cubic RuVLiSi (F-43m, No. 216) by r²SCAN => magnetic moment per atom 0.0 μ_B/atom
tetragonal AlIn7O12 (I4_1/acd, No. 142) by r²SCAN => magnetic moment per atom 0.0 μ_B/atom
TaMn2B4 (Immm) by r²SCAN => magnetic moment per atom 0.7 μ_B/atom
tetragonal AuKH3 (I4/mmm, No. 139) by r²SCAN+rVV10 => magnetic moment per atom 0.0 μ_B/atom
orthorhombic WYC2 (Pnma, No. 62) by r²SCAN => magnetic moment per atom 0.0 μ_B/atom
hexagonal HgSiO3 (P6_3/m, No. 176) by r²SCAN0 => magnetic moment per atom 0.0 μ_B/atom
cubic InCa3O4 (Fm-3m, No. 225) by r²SCAN => magnetic moment per atom 0.0 μ_B/atom
TiReTcTe (P4/nmm) by r²SCAN => magnetic moment per atom 0.0 μ_B/atom
beta-MnO2 (P42/mnm) by HSE => magnetic moment per atom 0.0 μ_B/atom
tetragonal PtBeS2 (P-4m2, No. 115) by r²SCAN => magnetic moment per atom 0.0 μ_B/atom
tetragonal BiHf3 (I-4, No. 82) by r²SCAN => magnetic moment per atom 0.0 μ_B/atom
rocksalt calcium telluride (Fm-3m, No. 225) by r²SCAN+rVV10 => magnetic moment per atom 0.0 μ_B/atom
rhombohedral Cu3Pd4H3 (R3, No. 146) by r²SCAN+rVV10 => magnetic moment per atom 0.0 μ_B/atom
tetragonal Be30CuBSe32 (P-42m, No. 111) by HSE => magnetic moment per atom 0.0 μ_B/atom
hexagonal CsTi3GeBi4 (P6/mmm, No. 191) by r²SCAN (remark: the magnetic order is undecided) => magnetic moment per atom 0.2 μ_B/atom
orthorhombic Ga8Au5Cs (Cmmm, No. 65) by r²SCAN+rVV10 => magnetic moment per atom 0.0 μ_B/atom
hexagonal Pb2Pd3Sb (P6_3/mmc, No. 194) by r²SCAN => magnetic moment per atom 0.0 μ_B/atom
tetragonal Ti18Sc17N36 (I-4m2, No. 119) by r²SCAN => magnetic moment per atom 0.0 μ_B/atom
monoclinic Ti2KCs5O7 (P2_1, No. 4) by r²SCAN => magnetic moment per atom 0.0 μ_B/atom
tetragonal Al4ZnNi (P4/mcc, No. 124) by r²SCAN => magnetic moment per atom 0.0 μ_B/atom
orthorhombic RuLa3N4S (Pnma, No. 62) by r²SCAN => magnetic moment per atom 0.0 μ_B/atom
PbPt6O8 (Pm-3) by r²SCAN => magnetic moment per atom 0.0 μ_B/atom
triclinic Rh2GeO5 (P-1, No. 2) by HSE => magnetic moment per atom 0.0 μ_B/atom
hexagonal tantalum monosulfide (P-6m2, No. 187) by r²SCAN => magnetic moment per atom 0.0 μ_B/atom
orthorhombic lanthanum dicarbide (Immm, No. 71) by rev-vdW-DF2 => magnetic moment per atom 0.0 μ_B/atom
orthorhombic CdK2Br2Cl2 (Ama2, No. 40) by r²SCAN+rVV10 => magnetic moment per atom 0.0 μ_B/atom
tetragonal Hf2MgLuN4 (I-4m2, No. 119) by r²SCAN => magnetic moment per atom 0.0 μ_B/atom
rhombohedral Bi2Nb3 (R-3m, No. 166) by r²SCAN => magnetic moment per atom 0.0 μ_B/atom
KNaCuAsSe4 (I-4) by r²SCAN+rVV10 => magnetic moment per atom 0.0 μ_B/atom
CsCl-type AlTb by r²SCAN (remark: 4f moments left out) => magnetic moment per atom 0.0 μ_B/atom
Cu3Si2 (R-3m) by r²SCAN => magnetic moment per atom 0.0 μ_B/atom
monoclinic In2K2As3 (C2/m, No. 12) by r²SCAN => magnetic moment per atom 0.0 μ_B/atom